Calculated properties

the Pd-In-Pb compound PdInPb [Ima2] was studied in HSE06, where its isotropic aggregate VP equals 3.312 km/s, its S-wave velocity of the polycrystalline material equals 1.687 km/s and its Debye temperature derived from elastic moduli equals 201.5 K.
A titanium dopant on a scandium site in ScNbAs (scandium niobium arsenide) [P4/nmm] (1 in 8) was studied in optB88-vdW, where its average DOS within approximately ±0.4 eV of the Fermi level equals 0.626 states/eV per atom.
Within PET-OMat-S (machine-learned potential), Mn5Fe [P-6m2] is found to have an E_form of 0.04 eV per atom.
A zinc dopant on a copper site (next to 8 Cu and 4 Pt) in Pt-Au-Cu compound Pt₂AuCu₅ [I4/mmm] (1 in 20) was studied in PBEsol, where its substitution energy equals -0.73 eV.
The (10-10) surface of Cd6SSe5 [P31m] (6.4 Å film) was studied in HSE06, where its E_vac − E_CBM equals 3.78 eV.
Within optB88-vdW, the (101̄0) facet of SnGe (tin germanide) [P6₃/mmc] (11.2 Å film, hydrogen-capped) is found to have an E_vac − E_CBM of 3.93 eV.
Within HSE06, GaAl₃N₃Sb [P3m1] is found to have a theoretical band gap of 0.00 eV.
The (100) facet of Cs₂NiBr₅ (cesium nickel bromide) [I4mm] (15.0 Å film) was studied in r²SCAN+rVV10, where its net spin moment equals 0.12 Bohr magnetons per atom.